DFT results

| formula | space group | system | method | remark | isotropic ⁵¹V hyperfine coupling a [MHz] | axial ⁵¹V hyperfine coupling b (A∥ = a + 2b) [MHz] |
|---|---|---|---|---|---|---|
| 4H-silicon carbide | P6_3mc | complex formed by a H interstitial and a vanadium-on-Si substitution, 4H polytype, charge -1, spin 1/2, on the hexagonal site of Si, about Cs symmetry, nucleus: V with 1 H at 1.66 Å and 4 C at 1.97 to 2.07 Å, part of the defect and with the most spin | r²SCAN on HSE06 geometries | transition-metal guests' couplings missed their lab check; the orbital term is left out, and may be large | -23.9 | -81.9 |